{"compound": "extra Mo atom in densified amorphous SiO2", "system": "ensemble mean over amorphous models, lowest-energy site in each", "method": "r²SCAN", "remark": "not checked against measurements; the glass is a bond-switching model", "ε(3+/2+) − E_v [eV]": 1.28, "ε(2+/1+) − E_v [eV]": 2.69, "ε(1+/0) − E_v [eV]": 3.62}
{"compound": "α-AlF3(01-12) plus one AlF3 unit", "system": "reaction Al(NH2)2* + F* → AlF(NH2)2(g) at the added Al atom (originally bonded to 5 F), 1.92 nm^2 surface supercell", "method": "r2SCAN+rVV10", "remark": "not checked against measurements", "E_des of the etch product [eV]": 4.57}
{"compound": "amorphous SiOCN with 11% H (modelled as Si40O40N18C10H14)", "system": "reaction Si-O + HBr → Si-Br + H-O of one molecule with one Si-O bond, at one 1.63 Å bond picked for a low transition state, with the attacked Si bonded to 4 O, and the leaving O to 2 Si at an angle of 144° to the bond", "method": "r2SCAN+rVV10", "remark": "the glass is a bond-switching model; rough, as the saddle's unstable mode wasn't resolved", "ZPE correction to the TS energy (relative to the gas-phase molecule and the empty glass) [eV]": 0.10}
{"compound": "Ta4PdCo2Se12", "space_group": "C2/m", "system": "geometry optimized at the r²SCAN level, axis convention b < a < c", "method": "r2SCAN + SOC", "remark": "without dispersion, so weakly bound layers or chains may lie too far apart; its Fermi surface is small, so slight doping could change this greatly", "average carrier speed at the Fermi level [×10⁵ m/s]": 4.63}
{"compound": "polar orthorhombic (Pca21) HfO2 with Al on 6.25% of the cation sites and Ta on 6.25% of the cation sites", "system": "(001) epitaxial film, biaxial strain of 0%, alloy modelled by one Hf28Al2Ta2O64 SQS, spatially uniform switching via a tetragonal structure", "method": "GGA-PBEsol", "remark": "not checked against measurements; the tetragonal structure is distorted", "energy of the switched state relative to the initial state, with the dopant sites unchanged [meV per formula unit]": 2.4, "P_s along c (ΔP/2) [μC/cm²]": 49.6}
{"compound": "alpha-GaN", "system": "Al-Be pair (Al_Ga–Be_i), charge +2, Cs symmetry, atom: the defect's Be, with 3 N, 1 Al and 5 Ga as neighbours", "method": "r²SCAN", "remark": "further local modes may be missing", "maximum eigenvalue of the atom's 3×3 on-site Hessian block (all other atoms frozen) [eV/Å²]": 18.8, "on-site force constant along the intermediate principal axis (all other atoms fixed) [eV/Å²]": 17.3, "smallest eigenvalue of the on-site force-constant matrix with all other atoms held fixed [eV/Å²]": 8.34}
{"compound": "Si2Cl6 adsorbed on the Si-terminated (111) face of CoSi2 after preadsorption of 3.6 CO species per nm²", "system": "cell cross-section 1.12 nm^2", "method": "r2SCAN+rVV10//rev-vdW-DF2", "remark": "the same calculation in rev-vdW-DF2 missed its lab check on clean surfaces", "energy of adsorption (negative = exothermic) [eV]": -0.64, "ΔE_ads relative to the clean surface (positive = weaker adsorption) [eV]": -0.13}
{"compound": "α-cristobalite SiO2(101) with 4.9 single silanols per nm²", "system": "C atom (bonded to 3 C and Sr; one of 10 alike) of intact adsorbed Sr(C5Me5)2, coverage 0.61 per nm²", "method": "r2SCAN on r2SCAN+rVV10 geometries", "remark": "at best metastable, as a reacted form is lower", "Bader effective charge of carbon in the ground state [e]": -0.17, "atoms-in-molecules (AIM) charge on C with the core vacancy present and its charge counted [e]": -1.27, "adsorbate's uptake of Bader electrons in response to core ionisation (overstates the charge transfer)": 0.06, "max–min spread in initial-state C 1s chemical shifts among like atoms [eV]": 0.41}
{"compound": "an O vacancy near the interface of amorphous Al2O3 on monolayer MoS2", "system": "3.8 Å into the amorphous Al2O3 from interface 2, at a site bonded to 3 Al", "method": "TASK", "remark": "one site in one model; a nearby site is lower; a lower state of another sort isn't counted; not converged with the cell's size; a lower structure may be missing; the same calculation in HSE06 missed its lab check", "U_eff = E(q+1) + E(q−1) − 2E(q) at q = +1 [eV]": 0.47}
{"compound": "gas-phase adduct of MoO2(NH2)Br with NH3 preceding protonolysis to MoO2(NH2)2 and HBr", "system": "multiplicity = 1", "method": "ωB97X-D3(BJ)", "d(H–Br) for the bond formed by the reaction [angstrom]": 3.01, "H-Br Mayer bond order (bond formed by the reaction)": 0.00}
{"compound": "aqueous conversion of [Cd(C2H8N2)(OH)(H2O)3]⁺ (octahedral, singlet, ligand bound by 2 amine N) to [Cd(C2H8N2)(OH)(H2O)2]⁺ (square pyramidal, singlet, ligand bound by 2 amine N)", "system": "balanced by liquid water; ligand, in any protonation state: ethylenediamine", "method": "ωB97M-V/SMD//B3LYP-D4 with 12 explicit outer waters and a learned potential's vibrations", "remark": "not checked against measurements; unsure by about 10 kJ/mol", "standard Gibbs energy difference (products − reactants) at 25 °C [kJ/mol]": 5.0}
{"compound": "CaO bulk", "space_group": "Fm-3m", "system": "etch reaction CaO(s) + 2 HCOOH(g) → Ca(HCOO)2(g) + H2O(g)", "method": "HSE06-D3(BJ)//r2SCAN+rVV10", "remark": "only r2SCAN+rVV10 has a lab check's verdict", "net reaction energy per atom removed [eV]": 0.78}
{"compound": "reaction Ni(Me-amd)2(g) + 7 CH3CH(CH3)OH(g) → Ni(s) + 7 CH3C(CH3)O(g) + 2 N2(g) + 8 CH4(g)", "system": "Me-amd: N,N'-dimethylacetamidinate", "method": "ωB97M(2) with measured sublimation enthalpies", "remark": "the same calculation in ωB97M-V missed its lab check", "ΔH_rxn(298 K) [eV]": -2.97}
{"compound": "hydroxylated (0001) surface of hexagonal La2O3 with 10.0 OH groups per square nanometer", "system": "band of the O-H stretch of hydrogen-bonded OH bonded to two La (one mode per cell) at the reacting site before the step O-H* + HfCl4 → O-HfCl3* + HCl, supercell cross-section 1.2 nm²", "method": "GGA-PBEsol", "remark": "not checked against measurements; one of several forms of this termination; rough, from few k-points", "infrared intensity per cell, sum of the two in-plane polarizations [km/mol]": 420}
{"compound": "Ti(CH3NCH2)(N(CH3)2)Cl2 adsorbed on Si/Ti-terminated Ti5Si3(0001)", "method": "RPBE//rev-vdW-DF2", "remark": "the same calculation in rev-vdW-DF2 missed its lab check; the program warned about an electronic state; some starts fell apart, so it may be short-lived", "ΔE_f (vs. Ti(s), CH4(g), NH3(g), HCl(g), H2(g)) [eV]": 0.13}
{"compound": "vapor-phase protolysis CpRh(CH2=CH2)2 + HBr → Rh(C2H4)2Br + CpH", "method": "ωB97X-D3(BJ)", "r(Rh–Br) for the bond formed in the first product [angstrom]": 2.40, "Mayer bond order (MBO) of the newly formed Rh–Br bond in the first product": 0.84, "net atomic charge of Rh in the first product by Hirshfeld partitioning [e]": 0.36, "H-C bond length in the second product (bond formed by the reaction) [angstrom]": 1.11, "Mayer bond order of the second product's new hydrogen–carbon bond": 0.92}
{"compound": "amorphous GaZnO_x (Ga/Zn = 1/5)", "system": "O atom (bonded to 1 Ga and 3 Zn; to 1 Ga and 2 Zn without the defect; 3.00 Å from the defect) at an O vacancy holding one H (charge +1; as H on metal; the missing O was bonded to 4 Zn; nearest metals Zn at 1.8 Å, Zn at 1.9 Å, Zn at 2.6 Å, Zn at 2.7 Å and Zn at 3.1 Å)", "method": "LAK on r2SCAN geometries", "remark": "such values missed their lab check; a learned potential made the glass", "C_Q(¹⁷O) [MHz]": 2.47}
{"compound": "amorphous InGaO_x (In/Ga = 2/1)", "system": "In atom (neighbours O at 2.10, 2.10, 2.12, 2.24 and 2.26 Å; nearest metal Ga at 3.18 Å; 2.59 Å from the defect) at interstitial H (charge +1; as a hydroxyl; nearest metals In at 2.6 Å, In at 2.6 Å, In at 2.8 Å, Ga at 2.8 Å and Ga at 3.0 Å)", "method": "r2SCAN ΔSCF", "remark": "not checked against measurements; a learned potential made the glass; without the cell's charged background, about 0.2 eV higher per unit of positive charge", "In 3d core-level binding energy shift relative to the In average in the defect-free film [eV]": 0.44}
{"compound": "rutile GeO2", "space_group": "P42/mnm", "system": "Hg on Ge's site, in its lowest form at each charge", "method": "r²SCAN", "remark": "the supercell may bias an open shell's anisotropy; not checked against measurements", "slope of the defect formation energy versus biaxial strain in the (001) plane (tensile positive) for charge state 0 [meV/%]": -167, "formation energy change per unit tensile strain under [100] uniaxial stress, defect charge 0 [meV/%]": -44}
{"compound": "polar orthorhombic HfO2", "space_group": "Pca2_1", "system": "Ti-Y pair (Ti_Hf–Y_Hf), charge 0, spin 1/2, about C1 symmetry, nucleus: Hf with 7 O at 2.04 to 2.22 Å, 3.19 Å from the atom with the most spin", "method": "PBEsol on HSE06 geometries", "remark": "hardly checked against measurements for such a metal; a lower, rearranged state exists; the electron may be partly the host's own; the isotropic part lacks core polarization", "Hf-177 isotropic HFCC [MHz]": -4.81, "¹⁷⁷Hf anisotropic hyperfine parameter b (A∥ = a + 2b) [MHz]": -0.17}
{"compound": "amorphous oxide with a metal composition of In:Ga:Zn = 5:1:6", "system": "Zn atom (bonded to 4 O; 3.64 Å from the defect) at an O vacancy with one H 2.5 Å away (charge -1; as H on metal; the missing O was bonded to 2 In and 2 Zn; the metals nearest to the vacant site are In at 1.6 Å, In at 1.9 Å, In at 2.5 Å, Zn at 2.5 Å and Zn at 2.8 Å)", "method": "HSE06 on r2SCAN geometries", "remark": "such values missed their lab check; a learned potential made the glass; it may ionize in a larger cell; metals trap two of the electrons, and in HSE06 such forms are almost never as stable as charge +1; includes a lasting rearrangement of the glass", "QCC C_Q for Zn-67 [MHz]": 14.3}
{"compound": "N on the bare amorphous Al2O3 surface", "system": "adsorbate loading of 0.90 per nm²", "method": "HSE06-D3//r2SCAN+rVV10", "remark": "not checked against measurements; one small patch, and a learned potential made the glass", "adsorption energy, defined as E(adsorbate/surface) − E(surface) − E(free adsorbate) [eV]": -1.26, "adsorption energy referenced to half a gas-phase N2 molecule [eV]": 3.64}
{"compound": "the reaction MoO2I* → MoO2* + I* on Mo/Si-terminated tetragonal MoSi2(110)", "method": "harmonic transition-state theory on RPBE//rev-vdW-DF2", "remark": "the saddle has no imaginary mode on a rigid slab", "log10 of the rate constant of the forward reaction in s⁻¹ at 200 °C": 7.2, "log10 of the rate constant of the forward reaction in s⁻¹ at 300 °C": 8.1, "log10 of the rate constant of the forward reaction in s⁻¹ at 400 °C": 8.8, "log₁₀(k_−1/s⁻¹), reverse step, per site with θ = 1 for each reacting adsorbate, T = 300 °C": 8.9}
{"compound": "amorphous In-Ga-Zn oxide (In:Ga:Zn = 4:1:1)", "system": "O atom (neighbours Zn at 1.90 Å (which has 3 O), In at 2.11 Å (5 O), In at 2.14 Å (6 O), In at 2.46 Å (6 O); 2.28 Å from the defect) at an O vacancy (charge +2; the missing O was bonded to 2 In and 1 Zn; nearest metals In at 2.3 Å, Zn at 2.4 Å, In at 2.6 Å, Zn at 2.9 Å and In at 3.1 Å)", "method": "r²SCAN", "remark": "not checked against measurements; a learned potential made the glass; without the cell's charged background, about 0.2 eV higher per unit of positive charge; with the core hole its sign may differ", "O 1s binding energy shift in the initial-state approximation, relative to the O mean in the pristine film [eV]": 0.09, "ΔE_B(O 1s, initial state) with respect to the same site in the defect-free cell [eV]": 0.71}